First-principles data

glassy CaMgSi2O6, one H2 molecule by r2SCAN on r2SCAN+rVV10 geometries (remark: not checked against measurements; a learned potential made the glass) → median over 5 cells of the minimum solution energy (relative to the free gas, negative if bound) 0.07 eV
free monolayer of h-BN, one impact of a neutral 25 eV Ar atom, incident along the normal, on a line that passes 0.08 Å from N at the top and 1.38 Å from B at the top, slab at 0 K by r2SCAN molecular dynamics (remark: not checked against measurements; one trajectory, not a mean) → KE of reflected Ar 2.65 eV, percentage of initial kinetic energy retained by the reflected argon 10.6 %, θ_f (scattered Ar, from normal) 7 deg, angle between the incident and final velocities of the scattered Ar 173 deg
isolated Sb adatom at the A step of stepped Cu(111) (square microfacet) by transition-state theory on RPBE with r2SCAN+rVV10's prefactor (remark: the same calculation in r2SCAN+rVV10 missed its lab check on barriers) → jump rate per path parallel to the step at its foot, 25 °C 8.8e+06 s⁻¹, jump rate per path parallel to the step at its foot, 100 °C 1.1e+08 s⁻¹, jump rate per path parallel to the step at its foot, 250 °C 1.9e+09 s⁻¹, jump rate per path parallel to the step at its foot, 400 °C 9.5e+09 s⁻¹
Cl diffusion along the coincidence interface of Rh(111) with two sheets of graphene, cell matching 13:16, misorientation 13.9°, strain on graphene -1.6%/-1.6% by rev-vdW-DF2 (remark: the same calculation in r2SCAN missed its lab check; an idealized interface) → segregation energy relative to the most stable site in bulk Rh (negative = favourable) -2.84 eV
bilayer of MoSiGeN4 (N-Ge-N-Mo-N-Si-N from the bottom) on WSi2N4 in AbBcBbA CaAbAaC stacking, stacking listed bottom to top, anions in uppercase, layers strained to a common in-plane lattice constant by r2SCAN+rVV10 (remark: not checked against measurements) → absolute Γ-point VBM position (referenced to the vacuum above) -4.650 eV, layer-resolved VBM weight (layer 1, numbered bottom to top) 99 %, layer-resolved VBM weight (layer 2, numbered bottom to top) 1 %, vacuum-aligned CBM at K (top-side vacuum reference) -3.688 eV, contribution of layer 1 from the bottom to the conduction band minimum 0.00 %, contribution of layer 2 from the bottom to the conduction band minimum 100 %
Si(001)–SiO2 interface model 3, Si atom (bonded to 2 O at 1.64 Å, 1 N at 1.68 Å and 1 Si at 2.29 Å; bonded to the added N; 0.6 Å into the Si from the interface) at a regular Si-Si bond with added NH (charge 0; 1.2 Å into the Si from the interface) in a stack by PBEsol ΔSCF on HSE06 geometries (remark: atoms' shifts narrowly missed their lab check; one small model of the interface; the frozen core made Si's shifts 12% too large in test molecules) → Si 2p core-level binding-energy shift ΔE_B from the average peak position inside the pristine silicon 1.79 eV, Si 2p initial-state shift with respect to the average binding energy in the interior of the silicon without the defect 0.74 eV, Si 2p BE shift due to core-hole screening, relative to the mean line inside the Si in the absence of the defect 1.05 eV
anatase (titania), vanadium-for-titanium substitution, charge 0, spin 1/2, about Cs symmetry, nucleus: Ti with 6 O at 1.90 to 1.99 Å, 3.01 Å from the atom with the most spin, mean of 2 alike by DD-PBE0 on HSE06 geometries → site spin magnetisation (Voronoi-cell integration) 0.005 electrons
aqueous speciation reaction [NbO(C2O4)(OH)(H2O)2] + C2H2O4 = [NbO(C2HO4)(C2O4)(H2O)2] + H2O, ligand, in any protonation state: oxalate by ωB97M-V/C-PCM//B3LYP-D4 with no outer waters (remark: not checked against measurements, and ωB97M-V/SMD's mean absolute error on binding constants is 9.3 log units) → log K at 25 °C -0.1
Al(MeCp)I2 adsorbed on Al-terminated D023-ZrAl3(110) by optB88-vdW//rev-vdW-DF2 (remark: the same calculation in rev-vdW-DF2 missed its lab check on binding energies; some starts fell apart, so it may be short-lived) → ΔG_ads (harmonic approximation, 200 °C, 10 Pa) -1.10 eV, ΔG_ads (harmonic approximation, 300 °C, 10 Pa) -0.81 eV, ΔG_ads (harmonic approximation, 400 °C, 10 Pa) -0.53 eV
amorphous In-Zn oxide (In:Zn = 1:5), O atom (bonded to 2 In and 2 Zn at 1.94 to 2.17 Å), defect-free, quenched sample 4 by HSE06 on r2SCAN geometries (remark: such values missed their lab check; a learned potential made the glass) → oxygen-17 quadrupolar coupling C_Q -1.19 MHz
β-gallia, Se_O center, O site surrounded by 4 Ga atoms averaging 2.01 Å away, m_tot(q = +6) = 0 μB, m_tot(q = +5) = 1 μB by r²SCAN (remark: it has rearranged away from the named sites; one charge is never the lowest (negative U); an unsure charge correction; from an extrapolated curve; such barriers missed their lab check, and real ones can be far lower) → electron capture barrier E_b (classical, CCD, initial charge state q = +6) 0.14 eV, activation barrier for capture of an electron at charge +6, Marcus model 0.09 eV
additional germanium atom in the amorphous La2O3 matrix, q = +4, average of the lowest-energy sites of the cells by r²SCAN (remark: this method missed its lab check; a learned potential made the glass) → separation of the germanium atom from its closest neighbor 1.75 Å
Ru(0001), with a full layer of H in fcc hollows, C atom (bonded to 2 H, O and C; one of 3 alike) of intact adsorbed (3-aminopropyl)triethoxysilane, coverage 0.63 per nm² by PBEsol ΔSCF on r2SCAN+rVV10 geometries (remark: not checked against measurements; at best metastable, as a reacted form is lower) → core-level C 1s binding-energy shift (relative to C bonded to 2 H, O and C in gaseous APTES, after adding the adsorbate-free surface's work function) -0.55 eV
gaseous GeCl2(OEt), name: dichloro(ethoxo)germanium by CCSD(T)//ωB97X-D3(BJ) (remark: not checked against measurements) → ionisation energy (vertical) 8.97 eV, adiabatic ionization potential 7.83 eV, VEA 2.48 eV, adiabatic electron affinity 3.54 eV, VDE (anion) 4.39 eV
MoF5 adsorbed on Si-terminated tetragonal MoSi2(112) precovered with 3.2 N(CH3)2 per nm², simulation cell of 1.24 nm² in the surface plane by optB88-vdW//rev-vdW-DF2 (remark: the same calculation in rev-vdW-DF2 missed its lab check on clean surfaces; an adsorbed state may be short-lived; it may split as it lands) → adsorption energy E_ads (negative = bound) -2.91 eV, adsorption energy penalty vs. the clean surface (positive = weaker binding) -0.04 eV
wurtzite gallium(III) nitride, B_Ga-Ga_i complex, charge 0, spin 1/2, about Cs symmetry, nucleus: Ga with 3 N at 1.93 to 1.95 Å and 1 B at 2.02 Å, 2.74 Å from the atom with the most spin by HSE06 → ⁶⁹Ga quadrupole coupling constant 11.3 MHz, electric field gradient asymmetry parameter 0.86, site spin magnetisation (Voronoi-cell integration) 0.135 electrons, s-orbital spin population in the atom's PAW sphere 0.047 electrons, p contribution to the site's PAW-sphere spin magnetisation 0.096 electrons, atomic d spin population ρ_d (PAW sphere) 0.010 electrons